DFT results

When trigonal CaHfN₂O₈ (No. 147) is calculated with HSE06, the effective mass of electrons is 3.50 mₑ.
We ran PBEsol on tetragonal FO₄SeTl₃ (No. 140) (-1.2% uniaxial strain along [001]) and found that its effective mass of electrons is 0.86 mₑ.
When triclinic As₃Fe₄PSe₄ (No. 2) (P-1 order with 50% unlike pairs) is calculated with r2SCAN, the effective mass of electrons is 2.21 mₑ.
We ran rev-vdW-DF2 on tetragonal MgPb₄S₃Se₂ (No. 139) and found that its effective mass of electrons is 0.18 mₑ.
When monoclinic Ge₄SSe₃ (No. 6) (+2% uniaxial strain along [010]) is calculated with mBJ, the effective mass of electrons is 0.29 mₑ.
When Ba2LaTaO6 (R-3) (-1.5% biaxial strain in the (11-20) plane) is calculated with HSE06 (remark: doubtful: two programs disagree under PBEsol), the effective mass of electrons is 0.74 mₑ.
We ran PBEsol on tetragonal Br₂Mn (No. 125) and found that its effective mass of electrons is 1.00 mₑ.
When tetragonal LaNaO₆Si₂ (No. 123) is calculated with PBEsol, the effective mass of electrons is 0.37 mₑ.
We ran MS-B86bl on trigonal Cd₄MgTe₈Zn₃ (No. 156) and found that its effective mass of electrons is 0.09 mₑ.
When orthorhombic CO₂ (No. 64) (at 2 GPa) is calculated with LDA, the effective mass of electrons is 1.21 mₑ.
We ran PBEsol+D3(BJ) on monoclinic C₂H₆Hg (No. 14) (at 1 GPa) and found that its effective mass of electrons is 0.84 mₑ.
We ran TASK on trigonal Cl₆CsGeSb (No. 149) and found that its effective mass of electrons is 1.37 mₑ.
When Al₂O₄Zn spinel (+0.5% uniaxial strain along [110]) is calculated with r2SCAN, the effective mass of electrons is 0.37 mₑ.
When monoclinic C₇H₅P (No. 7) (-0.5% uniaxial strain along [010]) is calculated with r2SCAN (remark: doubtful: the cell may not be fully relaxed), the effective mass of electrons is 2.47 mₑ.
We ran HSE06 on Mg2SnZnO4 (P2/m) and found that its effective mass of electrons is 0.44 mₑ.
We ran r²SCAN+D3(BJ) on trigonal Mo₂Se₈Zr (No. 164) and found that its effective mass of electrons is 0.72 mₑ.
We ran r2SCAN on triclinic C₂₀H₂₀S₂ (No. 2) (at 2 GPa) (remark: doubtful) and found that its effective mass of electrons is 2.28 mₑ.
When monoclinic CdMgPb₂S₆Sn₂ (No. 5) is calculated with optB88-vdW, the effective mass of electrons is 0.31 mₑ.
We ran AM05 on hexagonal BaBrHSe (No. 186) (remark: doubtful) and found that its effective mass of electrons is 0.72 mₑ.
When monoclinic HfS₅SeSn₂ (No. 8) is calculated with LDA, the effective mass of electrons is 0.94 mₑ.
We ran MS1 on trigonal CsKSeTe (No. 156) (on the lattice of CsRbTeSe) and found that its effective mass of electrons is 0.37 mₑ.
We ran HSE06+D3 on triclinic C₅H₄N₂O₃Te₂ (No. 2) (remark: doubtful) and found that its effective mass of electrons is 3.27 mₑ.
We ran PBEsol on SrAg2SiS3Se (P1) and found that its effective mass of electrons is 0.24 mₑ.
We ran PBEsol on anatase TiO2 (I41/amd) (+1.12% shear strain between [001] and [100]) and found that its effective mass of electrons is 0.57 mₑ. Measurements on unstrained TiO2 (anatase, I41/amd) find an electron mass of 1 m_e (approximate).